First-principles data

the aqueous conversion of [Fe(CH2N5)2(H2O)4] (octahedral, quintet, ligand bound by 2 ring N) to [Fe(CH2N5)2(H2O)3] (trigonal bipyramidal, quintet, ligand bound by 2 ring N), balanced by liquid water; ligand, in any protonation state: 5-aminotetrazolate
functional: ωB97M-V/SMD//B3LYP-D4 with no outer waters
remark: not checked against measurements
ΔG°(25 °C): 7.6 kJ mol⁻¹

the reaction Al(iPr-amd)I2* → Al(iPr-amd)I* + I* on Al/Cu-terminated θ-CuAl2(101), iPr-amd: N,N'-diisopropylacetamidinate
functional: rev-vdW-DF2
Al–I distance in the transition state, breaking bond: 3.15 Å
imaginary frequency of the transition state (magnitude, rigid slab): 21 cm⁻¹
net atomic Bader charges summed over the adsorbate in the transition state: -0.39 e
ZPE correction to E$_a$,fwd: -0.01 eV

α-Al$_2$O$_3$ (R$\bar{3}$c, No. 167), complex formed by a substitutional La impurity at the Al site and a substitutional La impurity at the Al site (La$_{\mathrm{Al}}$–La$_{\mathrm{Al}}$), charge +1, spin 1/2, about C1 symmetry, nucleus: Al with 6 O at 1.80 to 2.01 Å, 1.96 Å from the atom with the most spin
functional: r2SCAN on HSE06 geometries
remark: the isotropic part lacks core polarization
isotropic component of the aluminum-27 hyperfine interaction: -12.8 MHz
²⁷Al anisotropic hyperfine constant b (A∥ = a + 2b): 0.52 MHz

Ir(111) (clean surface), intact adsorbed Ti(OMe)4, surface coverage 0.98 nm⁻²
functional: r2SCAN on r2SCAN+rVV10 geometries
work function after adsorption: 4.20 eV

Ru(0001) (clean), band of the scissor of CH2 bonded to C and three Ru (one mode per cell) at the reacting site before the step Et* + H* → C2H6 (earlier: C2H6 dissociates at a bond to H), cell area 1.0 nm²
functional: GGA-PBEsol
remark: not checked against measurements
IR band intensity per simulation cell (electric field along the surface normal): 0.1 km/mol

normal spinel MgAl$_2$O$_4$, substitutional Si impurity at the Al site (Si$_{\mathrm{Al}}$), Δμ$_i$ = 0 for all elements, relative to the elemental phases
functional: r2SCAN with HSE06 band edges
remark: not checked against measurements
formation energy (E$_F$ = E$_g$/2): 1.26 eV
most stable charge state with the Fermi level at midgap: 1 e

cubic Y$_2$O$_3$ (Ia$\bar{3}$, No. 206), substitutional Si impurity at the Y site (Si$_{\mathrm{Y}}$), charge +2, C1 but nearly C2 symmetry, local vibrational mode: the 2nd highest of 4
functional: HSE06 at r2SCAN's lattice
remark: its lab check passed, but had no case like this
harmonic vibrational wavenumber: 788 cm⁻¹

gas-phase dissociation La(NEtMe)2(OH) → La(NEtMe)(OH) + NEtMe
functional: B2GP-PLYP-D3(BJ)//ωB97X-D3(BJ)
remark: not checked against measurements
dissociation energy at 0 K: 3.43 eV

cubic Al$_2$Y (Fd$\bar{3}$m, No. 227), single additional Y atom, kick-out configuration on an Al site
functional: RPBE + dilute-defect thermodynamics
remark: not checked against measurements
effective E$_f$ of the defect in stoichiometric material at low T: 4.72 eV

Ga$_2$O$_3$ (amorphous), Ga atom (neighbours O at 1.85, 1.89 and 1.98 Å; nearest metal Ga at 3.14 Å; 2.42 Å from the defect) with the most spin in its sphere at an O vacancy with one H 3.4 Å away (charge 0; as H on metal; the missing O was bonded to 3 Ga; the metals nearest to the vacant site are Ga at 2.2 Å, Ga at 2.4 Å, Ga at 2.6 Å, Ga at 3.1 Å and Ga at 3.3 Å)
functional: LAK on r2SCAN geometries
remark: a learned potential made the glass; this form is never the stable one in HSE06
s-projected atomic spin population (PAW sphere): 0.229 electrons
n$_p$↑ − n$_p$↓ within the atomic PAW sphere: 0.135 electrons
d-orbital spin population in the atom's PAW sphere: -0.005 electrons

MgO (Fm-3m), Ag on Mg's site, net spin 2 μB at charge +1 and 1 μB at charge 0
functional: DD-r2SCAN
remark: such barriers missed their lab check, and real ones can be far lower
classical barrier to hole trapping by the defect in charge state 0, from configuration-coordinate curves: 0.49 eV
Marcus-theory energy barrier to hole capture, initial charge 0: 0.36 eV

a single Pd adatom on bare TiN(111), ending in Ti
functional: RPBE
remark: the same calculation in r2SCAN+rVV10 missed its lab check on metal adatoms; the program warned about an electronic state; the slab's magnetism may be an artefact
adatom binding energy relative to the free atom (negative = bound): -3.991 eV

combined attack of H$_3$PO$_4$ and H$_3$O⁺ on B(OH)F–OSi(OH)$_3$ with B–O bond rupture in water (molecular model of borosilicate glass), 1 M pre-complexed etchant, +3 explicit H2O, associative route
functional: r2SCAN-D4/SMD//B3LYP-D4
remark: this method missed its lab check; the change with temperature is unreliable
log10 of the Eyring rate constant per bond (s⁻¹) at 80 °C and 1 M preassociated etchant: 3.7
log10 of the Eyring rate constant per bond (s⁻¹) at 160 °C and 1 M preassociated etchant: 3.5

substitutional Bi on the W site in amorphous Ta$_{40}$W$_{35}$Si$_{25}$, sample mean, one value per site
functional: r²SCAN
remark: not checked against measurements; a learned potential made the glass; some hops differ from the host atom's; only 1 site gave a value; sites were chosen for an easy hop of the host's atom
solute–vacancy binding energy for an adjacent W vacancy (positive = attraction): 0.38 eV
activation energy of the vacancy hop relative to that of W itself (difference in barriers minus vacancy binding): -2.96 eV

clean Si(001)-2×1, band of the antisymmetric Sn-H stretch of SnH3 bonded to Ge (one mode per cell) at the reacting site after the step SnH4(g) → SnH3* + H* (at neighbouring atoms of two dimers in one row (bare Ge and bare Ge)), 2.4 nm² cell
functional: r2SCAN+rVV10
remark: the product may have lower forms
ω$_{harm}$: 1934 cm⁻¹
anharmonic frequency (Morse estimate): 1870 cm⁻¹
ν̃_harm with H replaced by ²H: 1375 cm⁻¹

diffusion of the pair of substitutional As and a vacancy on Si sites along the (211) twin boundary in C11b WSi2
functional: r²SCAN
remark: not checked against measurements
barrier height for diffusive migration along [1$\bar{2}$0]: 1.61 eV
barrier height for diffusive migration along [21$\bar{5}$]: 1.61 eV
excess migration barrier over bulk for the easiest direction: 0.61 eV

Sn-segregated Cu(111)/Mo(110) coincidence interface, solute coverage 1 atom per 1.11 nm², 10:8 coincidence cell, 5.3° rotation, Mo strained 0.3% and -1.7%
functional: r²SCAN
remark: this method missed its lab check; an idealized interface, with no sites tried inside the Mo; the conductor would break within itself first
solute-induced change in the work of separation per solute atom in the Rice-Wang model, solute on the Cu side after fracture (negative = embrittling): -1.12 eV
Δ(2γ_int), solute on the Cu fracture surface: -0.16 J m⁻²

a shorted capacitor of polar (Pca21) Hf0.5Zr0.5O2 (001) between Ti-ended TiN(111) electrodes, 8 cation planes thick, ordered alloy, rock-salt TiN strained to fit the film, single domain, polarization counted from cubic fluorite, with Ga in place of all the outermost cations and 1/2 O removed for each outermost cation at its top interface, polarized away from the top interface, planes counted from the interface that the polarization points away from
functional: r2SCAN+rVV10
remark: not checked against measurements; an interface reacted; the film became distorted at an interface
local density of states at the Fermi energy in cation plane 1: 0.060 per eV per cation
local density of states at the Fermi energy in cation plane 2: 0.0090 per eV per cation
local density of states at the Fermi energy in cation plane 3: 0.00095 per eV per cation
local density of states at the Fermi energy in cation plane 4: 8.2e-05 per eV per cation
local density of states at the Fermi energy in cation plane 5: 0.00032 per eV per cation
local density of states at the Fermi energy in cation plane 6: 0.0057 per eV per cation

single hafnium adatom on a bare ZrN(100) surface
functional: r2SCAN+rVV10
remark: the program warned about an electronic state
nearest N neighbor distance in the transition-state geometry of the most favorable hop: 2.08 Å
adatom height at the transition state of the easiest hop, relative to the clean surface's outermost atom: 1.82 Å
Bader partial charge at the lowest-barrier hop's transition state: 0.57 e
magnitude of the adatom's Hirshfeld spin moment at the transition state of the lowest-barrier hop: 0.00 Bohr magnetons

HfO$_2$ in the antipolar Pbca structure, dual-substituted on the cation sublattice with 3.12% Sc and 3.12% V, σ = 0, single SQS configuration, Hf$_{30}$ScVO$_{64}$
functional: HSE06 on r2SCAN+rVV10 geometries
remark: not checked against measurements
calculated band gap E$_g$ (counting any defect levels): 3.08 eV

monoclinic ZrO2 (P21/c), Ti on Zr's site next to Y on Zr's site, charge 0, spin 1/2, about C1 symmetry, nucleus: Y with 7 O at 2.16 to 2.47 Å, part of the defect, 4.61 Å from the atom with the most spin
functional: PBEsol on HSE06 geometries
remark: a lower, rearranged state exists
spin density integrated over the atom's Voronoi cell: 0.005 electrons

F⁻-induced rupture of the Si–Si bond in the model silicon cluster SiF$_3$-SiH$_3$ in water with NH$_4$⁺ present, 1 M pre-complexed etchant, +3 explicit H2O, associative route
functional: PBE0-D3(BJ)/SMD//B3LYP-D4
remark: this method missed its lab check; the change with temperature is unreliable
log10 of the Eyring rate constant per bond (s⁻¹) at 80 °C and 1 M preassociated etchant: 0.0

OH-terminated α-cristobalite SiO$_2$(101) bearing 4.9 single Si–OH groups per square nanometer, surface O atom (bonded to H and Si, and to Ni of the adsorbate; 0.1 Å below the adsorbate-free surface's top heavy atom) beside the adsorbed product of the step O-H* + Ni(acac)2 → O-Ni(acac)* + Hacac, surface coverage 0.61 nm⁻²
functional: r2SCAN ΔSCF on r2SCAN+rVV10 geometries
remark: its lab check passed, but had no case like this; the product may have lower forms
O 1s core ionization energy (relative to the vacuum level of the surface with no adsorbate, calibrated using one experimental peak): 539.32 eV
oxygen 1s core-electron binding energy shift (ΔCEBE) from the same level in the substrate: 1.35 eV
initial-state term of ΔE$_B$(O 1s) relative to the substrate line: 1.18 eV
relaxation contribution to the O 1s chemical shift with respect to the substrate peak: 0.17 eV

gas-phase e⁻ + NbCl$_5$(OC4H8) → [NbCl$_5$]⁺ + OC4H8 + 2 e⁻, thf: tetrahydrofuran
functional: B2GP-PLYP-D3(BJ)//ωB97X-D3(BJ)
remark: not checked against measurements
reaction threshold energy from thermochemistry at 0 K: 11.23 eV